crystal & symmetry & functional & remark & energy of formation [eV/atom] \\
\hline
PbZnSSe & R3m, No. 160 & SevenNet-l3i5 (machine-learned potential) & doubtful: it relaxed to a cell whose proportions differ from the given one's by over 8% & -0.50 \\
Nb$_2$Mo$_2$CN$_3$ & P3m1, No. 156 & vdW-DF & - & -0.77 \\
Al$_3$B$_5$P$_8$ & Pmm2, No. 25 & rev-vdW-DF2 & - & 0.14 \\
ZnGeS2 & R-3m & LDA & - & -0.49 \\
GdNi2In7 & I4/mmm & PBE+U & - & -0.26 \\
Li$_2$Cd$_2$NP & R3m, No. 160 & r²SCAN+rVV10 & doubtful: it includes the strain energy of another functional's geometry & -0.26 \\
Cr$_5$VC$_4$ & P-3m1, No. 164 & GGA-PBEsol & - & -0.07 \\
InSc$_2$N$_3$ & I4/mmm, No. 139 & PW91 & - & -1.43 \\
Pb$_3$Bi$_2$ & P-3m1, No. 164 & PET-OMat-S (machine-learned potential) & doubtful: it relaxed to a cell whose proportions differ from the given one's by over 8% & 0.04 \\
IrNi$_3$Ge$_2$Si$_2$ & Pm, No. 6 & GGA-PBEsol & - & -0.49 \\
In$_3$GaSe$_2$S$_2$ & R3m, No. 160 & r²SCAN+D3(BJ) & - & -0.68 \\
TiMo & Pmm2, No. 25 & r²SCAN & - & -0.08 \\
Hf$_2$Ag & I4/mmm, No. 139 & r²SCAN & - & -0.11 \\
ScCu$_2$AlO$_4$ & C2/m, No. 12 & SevenNet-0+D3(BJ) (machine-learned potential) & - & -2.24 \\
MoVSe$_4$ & Pc, No. 7 & LDA & doubtful: it includes the strain energy of another functional's geometry & -0.35 \\
Ga$_5$BN$_4$As$_2$ & P3m1, No. 156 & GGA-PBEsol & - & -0.29 \\